ErCrTeO6 [P-31c] (temperature: 300, mass of: Er, mass: 45.0) was studied in Boltzmann equation in r2SCAN+U, with Er's mass set to 45 (remark: without scattering by spins), where its average lattice thermal conductivity at 300 K (BTE, r2SCAN+U) with the atomic mass of one element changed equals 14.16 W m-1 K-1, its lattice thermal conductivity along the most conductive direction at 300 K from the Boltzmann transport equation (r2SCAN+U, atomic mass of one element changed) equals 16.07 W m-1 K-1, its r2SCAN+U BTE phonon thermal conductivity κ_ph in the direction of poorest heat conduction at 300 K, with one element's atomic mass changed equals 10.34 W m-1 K-1, its κ_L,max/κ_L,min at 300 K with the mass of one element modified (r²SCAN+U, BTE) equals 1.55, its mean lattice thermal conductivity κ_l at 300 K with all elements monoisotopic and one assigned a different mass (Boltzmann transport, r2SCAN with a Hubbard U) equals 14.36 W m-1 K-1 and its κ_L along a at 300 K (r2SCAN+U BTE, one element's mass changed) equals 16.07 W m-1 K-1.
Within Boltzmann equation in r2SCAN+U, with Ti's mass set to 150, trigonal Ti2V4O9 [#165] (temperature: 300, grain: 50, mass of: Ti, mass: 150.0) (remark: without scattering by spins) is found to have an average lattice thermal conductivity at 300 K (BTE, r2SCAN+U) with the atomic mass of one element changed of 11.63 W m-1 K-1, a lattice thermal conductivity along the most conductive direction at 300 K from the Boltzmann transport equation (r2SCAN+U, atomic mass of one element changed) of 11.69 W m-1 K-1, a r2SCAN+U BTE phonon thermal conductivity κ_ph in the direction of poorest heat conduction at 300 K, with one element's atomic mass changed of 11.50 W m-1 K-1, a κ_L,max/κ_L,min at 300 K with the mass of one element modified (r²SCAN+U, BTE) of 1.02, a mean lattice thermal conductivity κ_l at 300 K with all elements monoisotopic and one assigned a different mass (Boltzmann transport, r2SCAN with a Hubbard U) of 11.85 W m-1 K-1 and a κ_L along a at 300 K (r2SCAN+U BTE, one element's mass changed) of 11.69 W m-1 K-1.
cubic TiV2O4 [#227] (temperature: 300, mass of: Ti, mass: 178.5) was studied in Boltzmann equation in r2SCAN+U, with Ti's mass set to 178.5 (remark: without scattering by spins), where its average lattice thermal conductivity at 300 K (BTE, r2SCAN+U) with the atomic mass of one element changed equals 26.37 W m-1 K-1, its lattice thermal conductivity along the most conductive direction at 300 K from the Boltzmann transport equation (r2SCAN+U, atomic mass of one element changed) equals 26.37 W m-1 K-1, its r2SCAN+U BTE phonon thermal conductivity κ_ph in the direction of poorest heat conduction at 300 K, with one element's atomic mass changed equals 26.37 W m-1 K-1, its κ_L,max/κ_L,min at 300 K with the mass of one element modified (r²SCAN+U, BTE) equals 1.00, its mean lattice thermal conductivity κ_l at 300 K with all elements monoisotopic and one assigned a different mass (Boltzmann transport, r2SCAN with a Hubbard U) equals 27.08 W m-1 K-1 and its κ_L along a at 300 K (r2SCAN+U BTE, one element's mass changed) equals 26.37 W m-1 K-1.
NiTeO4 [I41md] (temperature: 300, mass of: Te, mass: 209.0) was studied in Boltzmann equation in r2SCAN+U, with Te's mass set to 209 (remark: without scattering by spins), where its average lattice thermal conductivity at 300 K (BTE, r2SCAN+U) with the atomic mass of one element changed equals 16.56 W m-1 K-1, its lattice thermal conductivity along the most conductive direction at 300 K from the Boltzmann transport equation (r2SCAN+U, atomic mass of one element changed) equals 17.96 W m-1 K-1, its r2SCAN+U BTE phonon thermal conductivity κ_ph in the direction of poorest heat conduction at 300 K, with one element's atomic mass changed equals 15.86 W m-1 K-1, its κ_L,max/κ_L,min at 300 K with the mass of one element modified (r²SCAN+U, BTE) equals 1.13, its mean lattice thermal conductivity κ_l at 300 K with all elements monoisotopic and one assigned a different mass (Boltzmann transport, r2SCAN with a Hubbard U) equals 17.15 W m-1 K-1 and its κ_L along a at 300 K (r2SCAN+U BTE, one element's mass changed) equals 15.86 W m-1 K-1.
Within Boltzmann equation in r2SCAN+U, with Rh's mass set to 52, orthorhombic BeRh2O4 [#62] (temperature: 300, mass of: Rh, mass: 52.0) is found to have an average lattice thermal conductivity at 300 K (BTE, r2SCAN+U) with the atomic mass of one element changed of 74.95 W m-1 K-1, a lattice thermal conductivity along the most conductive direction at 300 K from the Boltzmann transport equation (r2SCAN+U, atomic mass of one element changed) of 80.98 W m-1 K-1, a r2SCAN+U BTE phonon thermal conductivity κ_ph in the direction of poorest heat conduction at 300 K, with one element's atomic mass changed of 68.72 W m-1 K-1, a κ_L,max/κ_L,min at 300 K with the mass of one element modified (r²SCAN+U, BTE) of 1.18, a mean lattice thermal conductivity κ_l at 300 K with all elements monoisotopic and one assigned a different mass (Boltzmann transport, r2SCAN with a Hubbard U) of 75.38 W m-1 K-1 and an average phonon linewidth-to-frequency ratio at 300 K from the r2SCAN+U Boltzmann transport equation with the mass of one element modified of 0.25 %.
triclinic CrHf2O6 [#2] (temperature: 300, mass of: Hf, mass: 91.2) was studied in Boltzmann equation in r2SCAN+U, with Hf's mass set to 91.2 (remark: without scattering by spins), where its average lattice thermal conductivity at 300 K (BTE, r2SCAN+U) with the atomic mass of one element changed equals 12.43 W m-1 K-1, its lattice thermal conductivity along the most conductive direction at 300 K from the Boltzmann transport equation (r2SCAN+U, atomic mass of one element changed) equals 14.64 W m-1 K-1, its r2SCAN+U BTE phonon thermal conductivity κ_ph in the direction of poorest heat conduction at 300 K, with one element's atomic mass changed equals 9.70 W m-1 K-1, its κ_L,max/κ_L,min at 300 K with the mass of one element modified (r²SCAN+U, BTE) equals 1.51, its mean lattice thermal conductivity κ_l at 300 K with all elements monoisotopic and one assigned a different mass (Boltzmann transport, r2SCAN with a Hubbard U) equals 12.46 W m-1 K-1 and its κ_L along a at 300 K (r2SCAN+U BTE, one element's mass changed) equals 14.37 W m-1 K-1.